First-principles data

Formula & Space group & System & Theory & Remark & γ$_{surf}$ [J m⁻²] \\
\hline
Pd$_{7}$InGe$_{2}$ (100) & #139 & film 8.0 angstroms in thickness & rev-vdW-DF2 & doubtful: it includes the strain energy of another functional's geometry & 1.44 \\
Pt$_{3}$Ni (100) & #139 & film 7.7 angstroms in thickness & MEAM (force field) & - & 2.17 \\
laurite (ruthenium disulfide) & - & (110) slab, film 5.9 angstroms in thickness & DFT (PBEsol) & - & 2.10 \\
MnFe$_{2}$Co$_{2}$ (001) & #69 & film 9.9 angstroms in thickness & MACE-MPA-0 (machine-learned potential) & - & 1.93 \\
TiGa2 & I41/amd & (001) surface, 18.1 Å film & DFT (PBEsol) & - & 1.46 \\
Ca$_{4}$IrPt (001) & #15 & film 10.5 angstroms in thickness & DFT (PBEsol) & - & 0.87 \\
Mg$_{2}$Sn$_{5}$ (100) & #127 & film 10.4 angstroms in thickness & PET-MAD-S 1.6 (machine-learned potential) & - & 0.49 \\
zinc hexafluorotitanate (ZnTiF$_{6}$) & #148 & (11$\bar{2}$0) slab, film 13.3 angstroms in thickness & DFT-LDA & doubtful: it includes the strain energy of another functional's geometry & 0.84 \\
SrCuS$_{2}$ (001) & #63 & film 6.8 angstroms in thickness & DFT (PBEsol) & - & 0.75 \\
VMoN$_{2}$ (11$\bar{2}$0) & #187 & film 4.2 angstroms in thickness & HSE12s & doubtful: it includes the strain energy of another functional's geometry & 3.03 \\
RhAsP & P21/c & (100) surface, 10.9 Å film & DFT (PBEsol) & - & 1.19 \\
Pb$_{2}$CdS$_{3}$ (100) & #44 & film 6.3 angstroms in thickness & PET-MAD-S 1.6 (machine-learned potential) & - & 0.64 \\
FeCoPt$_{4}$Ni$_{2}$ (100) & #139 & film 5.7 angstroms in thickness & MACE-MPA-0 (machine-learned potential) & - & 2.02 \\
SrIn$_{5}$ (11$\bar{2}$0) & #191 & film 10.3 angstroms in thickness & r2SCAN+SOC & - & 0.53 \\
Pb$_{4}$SnSe$_{5}$ (100) & #12 & film 18.6 angstroms in thickness & r2SCAN+rVV10 & - & 0.52 \\
Na2AuCoO4 & Amm2 & (010) surface, 5.4 Å film & DFT (PBEsol) & not the ground state & 0.25 \\
MgTaRuIr (110) & #216 & film 6.6 angstroms in thickness & PET-OMAD-S (machine-learned potential) & - & 2.38 \\
In5P4As & R-3m & (11-20) surface, 5.8 Å film & r2SCAN+SOC & doubtful: it includes the strain energy of another functional's geometry & 0.82 \\
Rh$_{2}$CoAl (11$\bar{2}$0) & #156 & film 4.0 angstroms in thickness & MACE-MPA-0 (machine-learned potential) & - & 1.91 \\
RuNi$_{4}$Al$_{5}$ (100) & #12 & film 11.8 angstroms in thickness & DFT (PBEsol) & - & 2.14 \\
SrCu$_{2}$As$_{2}$ (100) & #129 & film 8.5 angstroms in thickness & DFT (PBEsol) & - & 0.86 \\
Au$_{5}$Ag$_{2}$In$_{3}$ (001) & #15 & film 5.2 angstroms in thickness & MACE-MPA-0 (machine-learned potential) & - & 0.53 \\
CaTaIr (100) & #129 & film 4.5 angstroms in thickness & PET-MAD-S 1.6 (machine-learned potential) & - & 1.48 \\
V$_{9}$Mo (110) & #12 & film 8.0 angstroms in thickness & PET-MAD-S 1.6 (machine-learned potential) & - & 2.98 \\
Sr$_{2}$Sc$_{2}$O$_{5}$ (010) & #12 & film 6.2 angstroms in thickness & DFT (PBEsol) & - & 0.98 \\
RbGeF$_{2}$Cl (010) & #11 & film 12.0 angstroms in thickness & r2SCAN meta-GGA & - & 0.16 \\
Pd7In & I4/mmm & (100) surface, 9.8 Å film & MACE-MPA-0 (machine-learned potential) & - & 1.48 \\
Ti$_{2}$Si (11$\bar{2}$0) & #194 & film 8.8 angstroms in thickness & DFT (PBEsol) & - & 2.11 \\
Ag5Al2 & R-3m & (10-11) surface, 7.5 Å film & r2SCAN meta-GGA & doubtful: the cells may differ in a second way, such as a distortion that only some of them made, so their differences needn't come from the stated change & 1.00 \\
Ti2Mo2Ru & I4/mmm & (110) surface, 8.7 Å film & rMS-RPBEl & doubtful: it includes the strain energy of another functional's geometry & 2.66 \\
In4PAs3 & Pmn21 & (100) surface, 6.4 Å film & HSE06 hybrid DFT & - & 0.62 \\
CaY2As2 & P4/mbm & (100) surface, 11.6 Å film & optB88-vdW & doubtful: it includes the strain energy of another functional's geometry & 1.53 \\